First-principles data

Crystal & Symmetry & Method & Remark & Net magnetic moment [μB/atom] \\
\hline
O5 Si2 Zn1 & Cmme & r²SCAN+rVV10 & - & 0.0 \\
B1 N5 Zr3 & P4/ncc & r2SCAN & - & 0.0 \\
Cu2 Mg1 S5 Y2 & Cmc2$_1$ & r²SCAN+rVV10 & - & 0.0 \\
Ba1 Bi2 In4 Na2 Sb2 & R$\bar{3}$m & r²SCAN+rVV10 & - & 0.0 \\
Co1 Ge1 Mn4 & P4$_2$/mmc & r2SCAN & - & 0.0 \\
BaCdOS & I-4m2 & r2SCAN & - & 0.0 \\
ThHf2Fe9 & R3m & r2SCAN & - & 1.6 \\
Cd2 O7 Se2 & Cm & r²SCANh & - & 0.0 \\
Ba8 S2 Se5 & I4/mmm & r²SCANh & - & 0.0 \\
C1 O1 Ti2 & R$\bar{3}$m & r2SCAN & - & 0.0 \\
C1 Mg2 N4 Ti1 & C2/c & r²SCAN+rVV10 & - & 0.0 \\
O7 Ti2 W1 & P2$_1$/c & r²SCAN+rVV10 & - & 0.0 \\
Au6 Cs8 Pt1 & Fm$\bar{3}$m & r2SCAN & - & 0.0 \\
Ir2 Re1 Ru1 & P$\bar{6}$m2 & r2SCAN & - & 0.0 \\
N6 Nb2 Ni1 Ta3 & P$\bar{6}$m2 & r2SCAN & the magnetic order is undecided & 0.0 \\
Cs4 Sn1 Te4 & I$\bar{4}$2m & r²SCAN+rVV10 & - & 0.0 \\
Pt1 Sr3 Te4 & C2/m & r²SCAN+rVV10 & - & 0.0 \\
Ag3 Ga1 Se4 Sr1 & Pnna & r2SCAN & - & 0.0 \\
SrWBS5 & P-1 & r2SCAN & - & 0.0 \\
SnGeS3 & P21/c & rev-vdW-DF2 & - & 0.0 \\
Cu1 Fe5 N4 & P$\bar{4}$m2 & r2SCAN & - & 0.3 \\
La1 O1 P1 Pt1 & P4/nmm & r²SCAN+rVV10 & - & 0.0 \\
SiB4CO6 & F-43m & r2SCAN & - & 0.0 \\
NiAs-type MgTe & P63/mmc & r2SCAN & - & 0.0 \\